According to harmonic transition-state theory on RPBE//rev-vdW-DF2, RuCl(CO)3* → RuCl(CO)2* + CO* on Ru(0001) (remark: a ligand is bound by another atom than usual; an earlier saddle may be higher) has a log10 of the forward rate constant in s⁻¹ (200 °C) of 11.3, a log10 of the forward rate constant in s⁻¹ (300 °C) of 11.8 and a log10 of the forward rate constant in s⁻¹ (400 °C) of 12.2. According to harmonic transition-state theory on r²SCAN+rVV10//rev-vdW-DF2, the reaction Ta(CH3)2Cl2* → Ta(CH3)Cl2* + CH3* on N-terminated ε-TaN(10-11) (remark: the same calculation in rev-vdW-DF2 missed its lab check on barriers; an earlier saddle may be higher) has a log10 of the forward rate constant in s⁻¹ (200 °C) of 10.8, a log10 of the forward rate constant in s⁻¹ (300 °C) of 11.4, a log10 of the forward rate constant in s⁻¹ (400 °C) of 11.8 and a log10 of the backward rate constant in s⁻¹ (300 °C, per site at unit coverages) of 3.7. At the harmonic transition-state theory on rev-vdW-DF2 level, the reaction Sc(Me-amd)Cp2* → Sc(cyclo[CCHCHCHCH])(Me-amd)(Cp)* + H* on Al/Sc-terminated Al3Sc(111) precovered with 6.9 CH3 per nm² (2.03 nm² cell, Me-amd: N,N'-dimethylacetamidinate) (remark: this method missed its lab check on clean surfaces' barriers; may be too fast, as any rise to the separated fragments isn't counted) shows a log10 of the forward rate constant in s⁻¹ (200 °C) of -6.2, a log10 of the forward rate constant in s⁻¹ (300 °C) of -2.9, a log10 of the forward rate constant in s⁻¹ (400 °C) of -0.5 and a log10 of the reaction probability per collision from the gas (300 °C, if the layer doesn't block it) of -16.4. According to harmonic transition-state theory on r²SCAN+rVV10//rev-vdW-DF2, the reaction [CH3][N]1[SiH2]2[N]([CH3])[C]12[CH3]* → cyclo[C(CH3)N(CH3)SiH2N(CH3)]* on Ni/Si-terminated NiSi(010) (axes b < a < c) (remark: the same calculation in rev-vdW-DF2 missed its lab check on barriers; a bond is so stretched that an adsorbate may be little more than its pieces; further bonds break past the saddle) has a log10 of the forward rate constant in s⁻¹ (200 °C) of 7.9, a log10 of the forward rate constant in s⁻¹ (300 °C) of 8.9 and a log10 of the forward rate constant in s⁻¹ (400 °C) of 9.5. According to harmonic transition-state theory on RPBE//rev-vdW-DF2, the surface step Ir(CH2CHCH2)* + H* → Ir* + CH3CHCH2* on the Ir(100) surface (remark: the saddle is only one stage's, and another may be higher; DFT didn't follow the whole path; an earlier saddle may be higher) has a log10 of the forward rate constant in s⁻¹ (200 °C, per site at unit coverages) of -0.3, a log10 of the forward rate constant in s⁻¹ (300 °C, per site at unit coverages) of 2.0, a log10 of the forward rate constant in s⁻¹ (400 °C, per site at unit coverages) of 3.6 and a log10 of the backward rate constant in s⁻¹ (300 °C, per site at unit coverages) of 6.1. According to harmonic transition-state theory on rev-vdW-DF2, the elementary step SiN(CH3)2* + H* -> HN(CH3)2* + Si* on the Si-terminated HfSi(210) surface (axes b < c < a) (remark: this method missed its lab check on barriers) has a log10 of the forward rate constant in s⁻¹ (200 °C, per site at unit coverages) of -3.1, a log10 of the forward rate constant in s⁻¹ (300 °C, per site at unit coverages) of -0.2, a log10 of the forward rate constant in s⁻¹ (400 °C, per site at unit coverages) of 1.9 and a log10 of the backward rate constant in s⁻¹ (300 °C, per site at unit coverages) of -0.5. At the harmonic transition-state theory on rev-vdW-DF2 level, the reaction Ti(N(CH3)2)2Cl2* → Ti(N(CH3)2)Cl2* + N(CH3)2* on Al-terminated Al3Ti(110) precovered with 2.9 CH3CH(CH2)CH3 per nm² (supercell area of 1.4 nm²) (remark: this method missed its lab check on clean surfaces' barriers; the layer rearranges into a higher form than its reference, and a lower one may exist; the search may have missed a lower arrangement of the layer; may be too fast, as any rise to the separated fragments isn't counted) shows a log10 of the forward rate constant in s⁻¹ (200 °C) of 6.0, a log10 of the forward rate constant in s⁻¹ (300 °C) of 7.3, a log10 of the forward rate constant in s⁻¹ (400 °C) of 8.3 and a log10 of the reaction probability per collision from the gas (300 °C, if the layer doesn't block it) of -6.9. At the harmonic transition-state theory on r²SCAN+rVV10//rev-vdW-DF2 level, the surface reaction CH2CHCH* → CHCHCH* + H* over η2-CuAl(001) (Al/Cu termination, b < c < a setting) (remark: the same calculation in rev-vdW-DF2 missed its lab check on barriers) shows a log10 of the forward rate constant in s⁻¹ (200 °C) of 1.6, a log10 of the forward rate constant in s⁻¹ (300 °C) of 3.5, a log10 of the forward rate constant in s⁻¹ (400 °C) of 4.9 and a log10 of the backward rate constant in s⁻¹ (300 °C, per site at unit coverages) of 5.5. At the harmonic transition-state theory on r²SCAN+rVV10//rev-vdW-DF2 level, the reaction SiH3CH3* → CH3* + SiH3* on Co/Si-terminated CoSi(100) precovered with 20.5 Co per nm² (1.17 nm² cell) (remark: the same calculation in rev-vdW-DF2 missed its lab check on clean surfaces' barriers; the energy of spin polarization is rev-vdW-DF2's; a pose with a barely broken bond is lower; an adsorbed state may be short-lived; it may split as it lands; the path may rise further; only an estimate, as no saddle converged; the slab's lower magnetic state isn't used; further bonds break past the saddle) shows a log10 of the forward rate constant in s⁻¹ (200 °C) of 10.2, a log10 of the forward rate constant in s⁻¹ (300 °C) of 10.5 and a log10 of the forward rate constant in s⁻¹ (400 °C) of 10.8. According to harmonic transition-state theory on rev-vdW-DF2, AlHCl* → AlH* + Cl*, Al/Cu-terminated θ-CuAl2(101) (remark: this method missed its lab check on barriers) has a log10 of the forward rate constant in s⁻¹ (200 °C) of 8.6, a log10 of the forward rate constant in s⁻¹ (300 °C) of 9.3, a log10 of the forward rate constant in s⁻¹ (400 °C) of 9.7 and a log10 of the backward rate constant in s⁻¹ (300 °C, per site at unit coverages) of 10.0. At the harmonic transition-state theory on RPBE//rev-vdW-DF2 level, the reaction (EtCp)* → cyclo[C(CHCH3)CHCHCHCH]* + H* on Al-terminated Ni2Al3(10-11) shows a log10 of the forward rate constant in s⁻¹ (200 °C) of 2.6, a log10 of the forward rate constant in s⁻¹ (300 °C) of 4.4, a log10 of the forward rate constant in s⁻¹ (400 °C) of 5.7 and a log10 of the backward rate constant in s⁻¹ (300 °C, per site at unit coverages) of 1.3. At the harmonic transition-state theory on r²SCAN+rVV10//rev-vdW-DF2 level, the reaction Co(EtCp)2* → Co(cyclo[C(CHCH3)CHCHCHCH])(EtCp)* + H* on Si-terminated CoSi2(111) precovered with 5.4 Cl per nm² (supercell area of 1.49 nm²) (remark: the same calculation in rev-vdW-DF2 missed its lab check on clean surfaces' barriers; includes a transfer of charge that depends on the cell, and is probably overstated; may be too fast, as any rise to the separated fragments isn't counted) shows a log10 of the forward rate constant in s⁻¹ (200 °C) of 0.6, a log10 of the forward rate constant in s⁻¹ (300 °C) of 2.8 and a log10 of the forward rate constant in s⁻¹ (400 °C) of 4.3.